{"formula": "bare C54-TiSi2(001)", "case": "C atom (bonded to 3 H and N; one of 6 alike) of intact adsorbed HfCp(NMe2)3, coverage 0.64 per nm²", "xc": "r2SCAN on r2SCAN+rVV10 geometries", "remark": "the thin slab distorts; the surface is metastable, as it has a lower form; partly dissociated, with a bond stretched by over 18%; the hole is probably overscreened in this small cell; a charge-transfer final state, so the main line may lie higher", "Bader charge of C (with the core hole, counting its charge) [e]": -0.77, "adsorbate's gain of Bader electrons with the core hole (which overstates the charge transfer)": 0.63}
{"formula": "amorphous In-Ga-Zn-O (In:Ga:Zn = 1:4:1)", "case": "Ga atom (bonded to 4 O; 3.84 Å from the defect) at an O vacancy (charge 0; the missing O was bonded to 1 In and 2 Ga; nearest metals Ga at 1.6 Å, Ga at 1.7 Å, In at 2.0 Å, Ga at 3.0 Å and Ga at 3.3 Å)", "xc": "HSE06 on r2SCAN geometries", "remark": "such values missed their lab check; a learned potential made the glass; the sign means little, as η is near 1", "quadrupole coupling C_Q of ⁷¹Ga [MHz]": 13.8}
{"formula": "Ge-doped InGaZnO4 (R3m, 25% of Ga sites substituted, 3.1×10²¹ cm⁻³)", "case": "crystal with separate Ga and Zn layers, neutral dopants in a periodic supercell, undoped r2SCAN lattice parameters, without SOC", "xc": "LAK on r2SCAN geometries", "remark": "not checked against measurements; the Fermi level is uncertain", "Fermi level above the conduction band edge [eV]": 1.924}
{"formula": "amorphous InGaZnO4 (cooled at 270 K/ps)", "case": "O atom (bonded to 2 Ga and 1 Zn; 2.20 Å from the defect) at interstitial H (charge -1; as a hydroxyl; nearest metals Zn at 2.4 Å, Zn at 2.5 Å, In at 2.7 Å, In at 2.8 Å and Ga at 3.2 Å)", "xc": "r²SCAN", "remark": "not checked against measurements; a learned potential made the glass; metals trap two of the electrons, and in HSE06 such forms are almost never as stable as charge +1; without the cell's charged background, about 0.2 eV higher per unit of positive charge; with the core hole its sign may differ", "initial-state O 1s binding-energy shift (relative to its element's mean in the defect-free film) [eV]": -0.30, "initial-state O 1s binding-energy shift (relative to the same atom without the defect) [eV]": -0.37}
{"formula": "cubic diamond (carbon)", "case": "Cu substitutional (Cu(C)), charge 0, spin 3/2, about Td symmetry, nucleus: Cu with 4 C at 1.79 Å, part of the defect and with the most spin", "xc": "DD-PBE0 on HSE06 geometries", "remark": "transition-metal guests' couplings missed their lab check; much of the isotropic part may be the PAW potential's error; the orbital term is left out, and may be large", "isotropic ⁶³Cu hyperfine coupling a [MHz]": -144}
{"formula": "a-InGaO (In:Ga = 1:1)", "case": "In atom (with a share of the trapped electrons; neighbours O at 2.24, 2.30, 2.51 and 2.54 Å; nearest metal Ga at 3.23 Å; 3.88 Å from the defect) at interstitial H (charge -1; as a hydroxyl; nearest metals Ga at 2.4 Å, In at 2.6 Å, In at 2.7 Å, Ga at 2.8 Å and Ga at 2.9 Å)", "xc": "HSE06 ΔSCF on r2SCAN geometries", "remark": "not checked against measurements; a learned potential made the glass; the structure isn't a minimum in HSE06; metals trap two of the electrons, and in HSE06 such forms are almost never as stable as charge +1; includes a lasting rearrangement of the glass; without the cell's charged background, about 0.2 eV higher per unit of positive charge", "core-level In 3d binding-energy shift (relative to its element's mean in the defect-free film) [eV]": -0.30}
{"formula": "O vacancy near where SiO2 meets the (11-20) face of 4H-SiC", "case": "layer: amorphous SiO2, distance from interface 2: 1.7 Å, bonded atoms: 2 Si", "xc": "HSE06", "remark": "one site in one model; shallow levels aren't counted; the defect moves or rebonds away from this site", "stable charge with the Fermi level at the VBM of 4H-SiC [e]": 2, "stable charge with the Fermi level at the CBM of 4H-SiC [e]": 0.00}
{"formula": "Ce-doped InGaZnO4 (R3m, 11.1% of Ga sites substituted, 1.4×10²¹ cm⁻³)", "case": "crystal with separate Ga and Zn layers, neutral dopants in a periodic supercell, undoped r2SCAN lattice parameters, without SOC", "xc": "HSE06 on r2SCAN geometries", "remark": "not checked against measurements; one dopant per cell can't show mixed charge states", "number of free carriers per dopant in the host's bands": 0.00}
{"formula": "a-GaZnO (Ga:Zn = 2:1)", "case": "Ga atom (neighbours O at 1.91, 1.91, 1.95, 1.98 and 2.04 Å; H at 1.91 Å; nearest metal Ga at 2.79 Å; 1.91 Å from the defect) at interstitial H (charge 0; as H on metal; nearest metals Zn at 1.7 Å, Ga at 1.9 Å, Ga at 2.6 Å, Zn at 2.8 Å and Ga at 3.4 Å)", "xc": "HSE06 on r2SCAN geometries", "remark": "a learned potential made the glass; the structure isn't a minimum in HSE06; this form is never the stable one in HSE06", "net s spin on the atom (in its PAW sphere) [electrons]": -0.008, "net p spin on the atom (in its PAW sphere) [electrons]": 0.001, "net d spin on the atom (in its PAW sphere) [electrons]": 0.019}
{"formula": "4H-carborundum", "case": "H-C pair (H(i)–C(i)), 4H polytype, charge 0, spin 1/2, about Cs symmetry, nucleus: Si with 4 C at 1.78 to 1.90 Å, 1.78 Å from the atom with the most spin", "xc": "PBEsol on HSE06 geometries", "net spin on the atom (in its Voronoi cell) [electrons]": 0.035}
{"formula": "the gas-phase dissociative ionization e⁻ + SiClBr3 → SiBr3 + Cl⁺ + 2 e⁻", "xc": "CCSD(T)//ωB97X-D3(BJ)", "remark": "not checked against measurements", "thermochemical threshold energy at 0 K [eV]": 17.40}
{"formula": "the gas-phase abstraction Ru(cymene)(tmm) + OH → Ru(cyclo[C(CH(CH2)(CH3))CHCHC(CH3)CHCH])(tmm) + H2O", "case": "cymene: p-cymene, tmm: trimethylenemethane", "xc": "ωB97X-D3(BJ)", "reaction entropy at 298 K and 1 bar [J/(mol K)]": 12.9, "zero-point contribution to the reaction enthalpy [kJ/mol]": -6.0}
{"formula": "the aqueous cleavage of the Si-O bond of SiF-O at a corner of the cage Si4O6, whose other corners bear H (a cluster model of SiO2) by HF", "case": "3 further explicit waters, etchant at 1 mol/L, associative path", "xc": "r2SCAN-D4/SMD//B3LYP-D4", "remark": "this method missed its lab check", "Gibbs energy barrier at 25 °C (largest rise from the reactants or any minimum reached first) [kJ/mol]": 34.9, "log10 of the Eyring rate per bond in s⁻¹ (25 °C, 1 mol/L of etchant)": 6.7}
{"formula": "GeO2 (amorphous)", "case": "reaction Ge-O + H2 → Ge-H + H-O of one molecule with one Ge-O bond, site selected as typical, Ge–O distance 1.76 Å, first shell of 4 O for the attacked Ge and 2 Ge for the leaving O, Ge–O–Ge = 126°", "xc": "transition-state theory on r2SCAN+rVV10", "remark": "not checked against measurements; a learned potential made the glass; reducing the cations instead may be far more favourable; no tunnelling or back reaction", "log10 of the prefactor in s⁻¹ (including the zero-point term, 900 °C)": 10.3}
{"formula": "the gas-phase dissociative electron attachment e⁻ + BH2 → BH⁻ + H", "xc": "CCSD(T)//ωB97X-D3(BJ)", "remark": "not checked against measurements", "thermochemical threshold energy at 0 K [eV]": 3.29}
{"formula": "a-InZnO (In:Zn = 1:5)", "case": "In atom (bonded to 5 O; 3.20 Å from the defect) at interstitial H (charge -1; as H on metal; nearest metals Zn at 1.6 Å, Zn at 1.7 Å, Zn at 2.7 Å, Zn at 2.8 Å and In at 2.8 Å)", "xc": "LAK on r2SCAN geometries", "remark": "such values missed their lab check, which had only other elements; a learned potential made the glass; usually not the lowest form at this charge", "quadrupole coupling C_Q of ¹¹⁵In [MHz]": 63}